First-principles data

Compound & Space group & System & Method & Remark & Result \\
\hline
Ba4 O12 Ti3 Zr1 & R-3m, rhombohedral & hole carriers & r²SCAN+SOC & - & Seebeck coefficient at 300 K and a carrier concentration of 1e+18 cm⁻³ 640 uV/K; Seebeck coefficient at 300 K and a carrier concentration of 1e+19 cm⁻³ 442 uV/K; Seebeck coefficient at 300 K and a carrier concentration of 1e+20 cm⁻³ 247 uV/K; Seebeck coefficient at 300 K and a carrier concentration of 1e+21 cm⁻³ 88 uV/K \\
cobalt metaphosphate & C2/c, monoclinic & 600 K & r²SCAN+U & - & κ$_L$ along a in a single 100 nm grain 1.7 W/(m K); lattice thermal conductivity along the b axis within a single 100 nm grain 1.6 W/(m K); intragrain lattice thermal conductivity along c for a grain size of 100 nm 4.5 W/(m K) \\
SrY2O4 & Cmcm & at 300 K & r2SCAN & - & force from third-order IFCs as % of that from second-order IFCs at classical thermal displacements 15; % of heat-carrying phonon scattering from 4ph processes 10; percentage of κ$_{lat}$ carried by phonon coherences 4 \\
Al1 Ca2 O6 Ta1 & I4/m, tetragonal & - & r2SCAN & has imaginary modes; without LO-TO splitting & highest optical phonon frequency at Γ 878 cm⁻¹ \\
I1 Na1 Ni1 O6 & P312, trigonal & 600 K & r2SCAN & - & κ$_L$ along a in a single 100 nm grain 6.7 W/(m K); lattice thermal conductivity along the b axis within a single 100 nm grain 6.7 W/(m K); intragrain lattice thermal conductivity along c for a grain size of 100 nm 0.71 W/(m K) \\
Se4 V2 Zr1 & Cm, monoclinic & 300 K & r2SCAN & - & median phonon MFP for thermal transport 42 nm; median v$_g$ of heat-carrying phonons 2.4 km/s; median relaxation time τ of the heat carriers 15 ps \\
Cu2 Mg7 O9 & P-1, triclinic & - & r2SCAN & - & distance to the convex hull 47 meV/atom; energy of cohesion 4.96 eV per atom; mass per unit volume 4.34 g/cm³ \\
Dy1 Li1 O2 & Pnma, orthorhombic & hole carriers & HSE06 & - & Seebeck coefficient at 600 K and a carrier concentration of 1e+18 cm⁻³ 856 uV/K; Seebeck coefficient at 600 K and a carrier concentration of 1e+19 cm⁻³ 658 uV/K; Seebeck coefficient at 600 K and a carrier concentration of 1e+20 cm⁻³ 459 uV/K; Seebeck coefficient at 600 K and a carrier concentration of 1e+21 cm⁻³ 262 uV/K \\